Calculated properties

[PBEsol] monoclinic Pt₄Rb₂S₅Se [Cm]: E_f = -0.70 eV per atom
[BEEF-vdW] CdHg4S2Se3 [Imm2] (remark: doubtful: it includes the strain energy of another functional's geometry): E_f = -0.15 eV per atom
[LDA] rhombohedral Cu₃IrNiTa [R3m] (remark: doubtful: it includes the strain energy of another functional's geometry): E_f = -0.18 eV per atom
[r2SCAN] Hf2NbC3 [P-3m1]: E_f = -1.01 eV per atom
[HSE06] monoclinic C₂Hf₂Ti [C2/m] (remark: doubtful: it includes the strain energy of another functional's geometry): E_f = -0.88 eV per atom
[PET-OMat-S (machine-learned potential)] tetragonal CoGe₂RuSr [I4̄m2]: E_f = -0.44 eV per atom
[HSE06] tetragonal Ba₄Ca₅Sr₄ [I4/m] (remark: doubtful: it includes the strain energy of another functional's geometry): E_f = 0.03 eV per atom
[PET-OMat-S (machine-learned potential)] trigonal Al₃Cu₂Rh [P3̄m1]: E_f = -0.51 eV per atom
[HSE06] V2AgGa [P21/m]: E_f = -0.04 eV per atom
[r2SCAN] monoclinic As₂Cd₂PbSb₂Sn [C2]: E_f = -0.07 eV per atom
[r2SCAN] monoclinic HKSn [P2₁/m]: E_f = -0.27 eV per atom
[HSE06] monoclinic FeNi₄Pd [C2/m] (remark: doubtful: it includes the strain energy of another functional's geometry): E_f = -0.17 eV per atom
[LDA] orthorhombic Sc₂SeSi [Cmcm] (remark: doubtful: it includes the strain energy of another functional's geometry): E_f = -1.36 eV per atom
[r2SCAN+D3(BJ)] trigonal I₂Mg [P3m1], two-dimensional structure, 1 layer: E_f = -1.42 eV per atom
[PBEsol] Mn4FeCo3Al4 [I4mm]: E_f = -0.29 eV per atom
[r2SCAN] Sc4SnBiN2 [P-6m2]: E_f = -1.36 eV per atom